Within PBEsol, a Ca interstitial (Caᵢ) in rhombohedral CaSi₂ (calcium disilicide) (R3̄m) (remark: the same calculation in r2SCAN missed its lab check on diffusion in compounds) is found to have a migration barrier (in the basal plane) of 0.60 eV and an activation energy of diffusion, formation plus migration (in the basal plane, stoichiometric crystal at 300 °C) of 4.21 eV. The band of the N-H stretch of hydrogen-bonded NH bonded to two Si (2 modes per cell) on amorphous Si3N4 with 4.3 NH2 and 4.3 NH per nm² (1.2 nm² cell) was studied in rev-vdW-DF2 (remark: one small patch, and a learned potential made the glass), where its mean length of the stretching bonds equals 1.027 Å. Within r2SCAN+rVV10, the reaction Si-O + H2O → Si-OH + H-O of one molecule with one Si-O bond in CaMgSi₂O₆ in non-crystalline form (one site chosen for a low-lying TS, bond length 1.61 Å, attacked Si neighbors: 4 O, leaving O neighbors: 1 Si + 3 Ca, angles to the bond: 94°, 105°, 136°) (remark: barely checked against measurements; a learned potential made the glass; other bonds change too; probably about 0.2 eV too low, to judge by coupled cluster on molecules; the search is unsure in glasses with a metal; the highest of 2 saddles; the attacked bond doesn't fully break) is found to have a transition-state energy (relative to the free gas and the empty glass) of 0.16 eV. Within PBEsol on rescaled r2SCAN geometries, a free-standing 1.17 nm thick (11-20) film of TaN (P-6m2) (8 atomic layers, 300 K, current along [1-100]) (remark: not checked against measurements; functionals differ widely on its moments) is found to have a ballistic conductance per width (Fermi level shifted by -0.2 eV) of 4.29 G₀/nm, a ballistic conductance per width (Fermi level shifted by -0.1 eV) of 4.25 G₀/nm, a ballistic conductance per width (Fermi level shifted by +0.1 eV) of 4.23 G₀/nm and a ballistic conductance per width (Fermi level shifted by +0.2 eV) of 4.15 G₀/nm. Dichlorobis(cyclopentadienyl)hafnium adsorbed on a full inhibitor layer of bis(dimethylamino)dimethylsilane (bound by SiMe2(NMe2)2 + H* → SiC4H12N* + C2H7N; 1.7 per nm²), less one molecule per cell, on a-HfO₂ with a surface OH coverage of 6.7 per nm² (1.19 nm² supercell) was studied in ωB97M-V//r2SCAN+rVV10 (remark: not checked against measurements; one patch of a glass that a learned potential made), where its molecular adsorption energy (negative if bound) equals -1.46 eV. One CO molecule in carbon-bridged OSG (SiCOH) with bridging CH₂:O = 1:3 (model Si₃₂C₁₆O₄₈H₃₂) (most favorable site in one cell, center to nearest glass atom 2.8 Å before insertion, shortest contact after insertion 2.82 Å for O–H) was studied in r2SCAN+rVV10 (remark: not checked against measurements; the glass is a bond-switching model), where its solution energy (from the free gas, negative if bound) equals -0.27 eV and its zero-point correction to the solution energy equals 0.02 eV. Within HISS, interstitial H near the interface of SiO₂ on the polar faces of 4H-SiC (4.1 Å into the amorphous SiO2 from interface 2, the C face, (000-1), of 4H-SiC against SiO2, bonded to 1 O at charge +1, bonded to 1 Si at charge -1) (remark: one site in one model; shallow levels aren't counted) is found to have a stable charge with the Fermi level at the VBM of 4H-SiC of 1 e and a stable charge with the Fermi level at the CBM of 4H-SiC of -1 e. A Cr interstitial (Crᵢ) in c-boron nitride was studied in r2SCAN (remark: a lower state may be missing), where its unpaired electrons (charge +3) equals 3, its unpaired electrons (charge +2) equals 2, its unpaired electrons (charge +1) equals 1, its unpaired electrons (charge 0) equals 0.0, its local moment on the Cr atom (charge +3, in its PAW sphere) equals 2.09 μB and its local moment on the Cr atom (charge +2, in its PAW sphere) equals 1.42 μB. fragmentation of a free AuBr molecule into Au⁺ + Br⁻ by inelastic electron scattering was studied in CCSD(T)//ωB97X-D3(BJ) (remark: not checked against measurements), where its thermochemical threshold energy at 0 K equals 8.47 eV. Within DD-PBE0, H at an interstitial site in amorphous In-Zn oxide (In:Zn = 1:1 at. ratio) (realization no. 7 of the 162-atom cell) (remark: a learned potential made the glass; not checked against measurements) is found to have a transition level below conduction band (+1/-1, between each charge's most stable site, counting only the hydride at -1) of -0.85 eV and a transition level below conduction band (+1/-1, between each charge's most stable site) of -0.65 eV. A Si dangling bond (backed by three Si, a model of the Pb1 centre) near the interface of Si₄O₅N₂ on (001)-oriented Si (1.0 Å into the Si from interface 2, total charge 0, reaction: among the atoms of Si-F + H2O, a step that breaks Si-F and Si-O and forms Si-O and Si-F) was studied in HSE06 (remark: one path at one site in one model; not checked against measurements), where its energy of the initial state relative to the neutral passivated site alone and H2O in the gas equals -0.11 eV and its energy of the final state relative to the neutral passivated site alone and H2O in the gas equals 0.74 eV. the first transition state in the aqueous cleavage of the Sn-O bond of Sn(OH)3-OGa(OH)2(H2O) (a cluster model of an oxide of In, Ga, Zn or Sn, such as IGZO or ITO) by H3PO4 (3 further explicit waters, etchant at 1 mol/L, a path on which the metal first binds the new group; at this point: Sn-O forms) was studied in ωB97M-V/SMD//B3LYP-D4, where its Sn-O Wiberg bond order (bond to the leaving group) equals 0.40, its intrinsic atomic orbital charge on the central Sn equals 1.97 e, its intrinsic atomic orbital charge on the leaving O equals -0.84 e and its Sn-O Wiberg bond order (forming bond) equals 0.04.